Calculated properties

When alpha-PbCsCl3 is calculated with r²SCAN+rVV10 shifted to the HSE06 gap, the static refractive index n(0) is 1.93, the ε_inf is 3.71, the optical constant n at 589 nm is 2.04, the direct absorption onset at α = 1 μm⁻¹ is 2.68 eV, the computed absorption onset energy minus bandgap is 0.03 eV and the direct absorption onset at α = 10 μm⁻¹ is 3.56 eV.